At the r²SCAN level, LaZnSbO (space group R-3m) shows a Pugh's ductility index (B/G) of 3.53, a speed of sound (longitudinal) of 3.90 km/s, a v_t of 1.77 km/s, an average speed of sound of 1.99 km/s, a Debye temp. of 212 K and a minimum lattice thermal conductivity of 0.53 W m-1 K-1.
According to r2SCAN+rVV10, C20H18CdN2O10 (space group P-1) has a Pugh's ductility index (B/G) of 2.92, a speed of sound (longitudinal) of 4.05 km/s, a v_t of 1.96 km/s, an average speed of sound of 2.21 km/s, a Debye temp. of 309 K and a minimum lattice thermal conductivity of 0.98 W m-1 K-1.
According to r²SCAN, Ba6PdPtAu2 (space group R3) (remark: metallic, and in good metals electrons carry most of the heat) has a Pugh's ductility index (B/G) of 2.44, a speed of sound (longitudinal) of 2.46 km/s, a v_t of 1.27 km/s, an average speed of sound of 1.42 km/s, a Debye temp. of 122 K and a minimum lattice thermal conductivity of 0.23 W m-1 K-1.
At the r²SCAN level, Ba2Mg4Sn3Sb (space group P-4m2) (remark: metallic, and in good metals electrons carry most of the heat) shows a Pugh's ductility index (B/G) of 1.67, a speed of sound (longitudinal) of 3.91 km/s, a v_t of 2.26 km/s, an average speed of sound of 2.51 km/s, a Debye temp. of 242 K and a minimum lattice thermal conductivity of 0.49 W m-1 K-1.
At the r²SCAN level, Ti2MoMn3 (space group P4/mmm) (remark: metallic, and in good metals electrons carry most of the heat) shows a Pugh's ductility index (B/G) of 1.87, a speed of sound (longitudinal) of 6.56 km/s, a v_t of 3.67 km/s, an average speed of sound of 4.08 km/s, a Debye temp. of 515 K and a minimum lattice thermal conductivity of 1.4 W m-1 K-1.
According to r²SCAN, Ca3LaRh8 (space group R3m) (remark: metallic, and in good metals electrons carry most of the heat) has a Pugh's ductility index (B/G) of 2.76, a speed of sound (longitudinal) of 4.96 km/s, a v_t of 2.45 km/s, an average speed of sound of 2.75 km/s, a Debye temp. of 313 K and a minimum lattice thermal conductivity of 0.80 W m-1 K-1.
At the r²SCAN level, MgFeIn4 (space group Pmma) (remark: metallic, and in good metals electrons carry most of the heat) shows a Pugh's ductility index (B/G) of 3.30, a speed of sound (longitudinal) of 3.31 km/s, a v_t of 1.54 km/s, an average speed of sound of 1.73 km/s, a Debye temp. of 184 K and a minimum lattice thermal conductivity of 0.45 W m-1 K-1.
According to r²SCAN, Y2NiIr3Si4 (space group P-4m2) (remark: metallic, and in good metals electrons carry most of the heat) has a Pugh's ductility index (B/G) of 3.04, a speed of sound (longitudinal) of 5.20 km/s, a v_t of 2.49 km/s, an average speed of sound of 2.80 km/s, a Debye temp. of 329 K and a minimum lattice thermal conductivity of 0.88 W m-1 K-1.
At the r²SCAN level, BaAuSn2 (space group Cmcm) (remark: metallic, and in good metals electrons carry most of the heat) shows a Pugh's ductility index (B/G) of 2.09, a speed of sound (longitudinal) of 3.26 km/s, a v_t of 1.76 km/s, an average speed of sound of 1.97 km/s, a Debye temp. of 190 K and a minimum lattice thermal conductivity of 0.40 W m-1 K-1.
At the r²SCAN level, SrIr2GaSn (space group P4/nmm) (remark: metallic, and in good metals electrons carry most of the heat) shows a Pugh's ductility index (B/G) of 3.75, a speed of sound (longitudinal) of 3.91 km/s, a v_t of 1.73 km/s, an average speed of sound of 1.96 km/s, a Debye temp. of 212 K and a minimum lattice thermal conductivity of 0.54 W m-1 K-1.
At the r²SCAN level, Y3AlN2 (space group P6_3/mmc) (remark: metallic, and in good metals electrons carry most of the heat) shows a Pugh's ductility index (B/G) of 1.48, a speed of sound (longitudinal) of 6.55 km/s, a v_t of 3.91 km/s, an average speed of sound of 4.32 km/s, a Debye temp. of 488 K and a minimum lattice thermal conductivity of 1.1 W m-1 K-1.
At the r2SCAN+rVV10 level, Cs2Te3 (space group Cmc2_1) shows a Pugh's ductility index (B/G) of 1.72, a speed of sound (longitudinal) of 2.24 km/s, a v_t of 1.29 km/s, an average speed of sound of 1.43 km/s, a Debye temp. of 120 K and a minimum lattice thermal conductivity of 0.21 W m-1 K-1.
According to r²SCAN, LaCu6Al6 (space group Immm) (remark: metallic, and in good metals electrons carry most of the heat) has a Pugh's ductility index (B/G) of 1.44, a speed of sound (longitudinal) of 6.15 km/s, a v_t of 3.69 km/s, an average speed of sound of 4.09 km/s, a Debye temp. of 495 K and a minimum lattice thermal conductivity of 1.2 W m-1 K-1.
According to r²SCAN, Rh2CrGa (space group Fm-3m) (remark: metallic, and in good metals electrons carry most of the heat) has a Pugh's ductility index (B/G) of 4.43, a speed of sound (longitudinal) of 5.19 km/s, a v_t of 2.16 km/s, an average speed of sound of 2.45 km/s, a Debye temp. of 305 K and a minimum lattice thermal conductivity of 0.93 W m-1 K-1.
According to r2SCAN+rVV10, Ag2HfTe3 (space group C2/m) has a Pugh's ductility index (B/G) of 2.20, a speed of sound (longitudinal) of 2.93 km/s, a v_t of 1.56 km/s, an average speed of sound of 1.74 km/s, a Debye temp. of 172 K and a minimum lattice thermal conductivity of 0.37 W m-1 K-1.
According to r²SCAN, Ba3Fe2O5Te (space group P4/mmm) has a Pugh's ductility index (B/G) of 1.80, a speed of sound (longitudinal) of 4.93 km/s, a v_t of 2.78 km/s, an average speed of sound of 3.10 km/s, a Debye temp. of 352 K and a minimum lattice thermal conductivity of 0.85 W m-1 K-1.
According to r2SCAN+rVV10, CdIn4P4Se (space group R3m) has a Pugh's ductility index (B/G) of 2.31, a speed of sound (longitudinal) of 4.62 km/s, a v_t of 2.42 km/s, an average speed of sound of 2.71 km/s, a Debye temp. of 272 K and a minimum lattice thermal conductivity of 0.60 W m-1 K-1.
According to r2SCAN+U, ZnScMo3O8 (space group Cc) has a Pugh's ductility index (B/G) of 3.04, a speed of sound (longitudinal) of 6.21 km/s, a v_t of 2.97 km/s, an average speed of sound of 3.34 km/s, a Debye temp. of 432 K and a minimum lattice thermal conductivity of 1.3 W m-1 K-1.
At the r²SCAN level, Sr3Mg2Cu4 (space group C2/m) (remark: metallic, and in good metals electrons carry most of the heat) shows a Pugh's ductility index (B/G) of 2.51, a speed of sound (longitudinal) of 3.69 km/s, a v_t of 1.88 km/s, an average speed of sound of 2.11 km/s, a Debye temp. of 215 K and a minimum lattice thermal conductivity of 0.49 W m-1 K-1.
According to r2SCAN+U, CuCoPdO4 (space group Imma) has a Pugh's ductility index (B/G) of 2.80, a speed of sound (longitudinal) of 6.49 km/s, a v_t of 3.19 km/s, an average speed of sound of 3.59 km/s, a Debye temp. of 492 K and a minimum lattice thermal conductivity of 1.5 W m-1 K-1.
At the r²SCAN level, CaPt(BO3)2 (space group R-3) shows a Pugh's ductility index (B/G) of 2.31, a speed of sound (longitudinal) of 6.31 km/s, a v_t of 3.30 km/s, an average speed of sound of 3.70 km/s, a Debye temp. of 500 K and a minimum lattice thermal conductivity of 1.5 W m-1 K-1.
At the r²SCAN level, Y3RhPt2In2Sn (space group Amm2) (remark: metallic, and in good metals electrons carry most of the heat) shows a Pugh's ductility index (B/G) of 2.59, a speed of sound (longitudinal) of 4.20 km/s, a v_t of 2.12 km/s, an average speed of sound of 2.37 km/s, a Debye temp. of 255 K and a minimum lattice thermal conductivity of 0.61 W m-1 K-1.
At the r²SCAN level, Cu2MgSiSe3S (space group Cm) shows a Pugh's ductility index (B/G) of 2.52, a speed of sound (longitudinal) of 4.91 km/s, a v_t of 2.50 km/s, an average speed of sound of 2.80 km/s, a Debye temp. of 302 K and a minimum lattice thermal conductivity of 0.72 W m-1 K-1.
At the r²SCAN level, PdAu6Zn (space group I4/mmm) (remark: metallic, and in good metals electrons carry most of the heat) shows a Pugh's ductility index (B/G) of 7.71, a speed of sound (longitudinal) of 3.24 km/s, a v_t of 1.08 km/s, an average speed of sound of 1.22 km/s, a Debye temp. of 143 K and a minimum lattice thermal conductivity of 0.46 W m-1 K-1.
According to r²SCAN, Ti3IrN (space group Cmcm) (remark: metallic, and in good metals electrons carry most of the heat) has a Pugh's ductility index (B/G) of 1.92, a speed of sound (longitudinal) of 6.53 km/s, a v_t of 3.62 km/s, an average speed of sound of 4.03 km/s, a Debye temp. of 505 K and a minimum lattice thermal conductivity of 1.4 W m-1 K-1.
At the r²SCAN level, Ti2Ta4Nb5 (space group P-1) (remark: metallic, and in good metals electrons carry most of the heat) shows a Pugh's ductility index (B/G) of 4.16, a speed of sound (longitudinal) of 4.57 km/s, a v_t of 1.95 km/s, an average speed of sound of 2.20 km/s, a Debye temp. of 251 K and a minimum lattice thermal conductivity of 0.69 W m-1 K-1.
At the r²SCAN level, Sc2SnS (space group R3m) (remark: metallic, and in good metals electrons carry most of the heat) shows a Pugh's ductility index (B/G) of 1.75, a speed of sound (longitudinal) of 5.61 km/s, a v_t of 3.19 km/s, an average speed of sound of 3.55 km/s, a Debye temp. of 385 K and a minimum lattice thermal conductivity of 0.88 W m-1 K-1.
At the r²SCAN level, baryte (BaSO4) shows a Pugh's ductility index (B/G) of 2.91, a speed of sound (longitudinal) of 4.38 km/s, a v_t of 2.13 km/s, an average speed of sound of 2.39 km/s, a Debye temp. of 292 K and a minimum lattice thermal conductivity of 0.81 W m-1 K-1. When it is measured, the longitudinal speed of sound is 4.37 km/s (barite, isotropic polycrystal average) and the transverse speed of sound is 2.27 km/s (barite, isotropic polycrystalline average).
At the r²SCAN level, Cu4GaSn (space group Cmcm) (remark: metallic, and in good metals electrons carry most of the heat) shows a Pugh's ductility index (B/G) of 2.60, a speed of sound (longitudinal) of 4.63 km/s, a v_t of 2.33 km/s, an average speed of sound of 2.61 km/s, a Debye temp. of 321 K and a minimum lattice thermal conductivity of 0.88 W m-1 K-1.
At the r²SCAN level, La2Ni4InAl (space group P-3m1) (remark: metallic, and in good metals electrons carry most of the heat) shows a Pugh's ductility index (B/G) of 2.54, a speed of sound (longitudinal) of 4.17 km/s, a v_t of 2.12 km/s, an average speed of sound of 2.37 km/s, a Debye temp. of 263 K and a minimum lattice thermal conductivity of 0.65 W m-1 K-1.
According to r²SCAN, Mo2Rh3Pt3 (space group Pm) (remark: metallic, and in good metals electrons carry most of the heat) has a Pugh's ductility index (B/G) of 2.85, a speed of sound (longitudinal) of 5.25 km/s, a v_t of 2.57 km/s, an average speed of sound of 2.89 km/s, a Debye temp. of 351 K and a minimum lattice thermal conductivity of 0.97 W m-1 K-1.
According to r2SCAN+rVV10, CsLiPuCl6 (space group P-31c) has a Pugh's ductility index (B/G) of 2.70, a speed of sound (longitudinal) of 2.60 km/s, a v_t of 1.30 km/s, an average speed of sound of 1.45 km/s, a Debye temp. of 135 K and a minimum lattice thermal conductivity of 0.28 W m-1 K-1.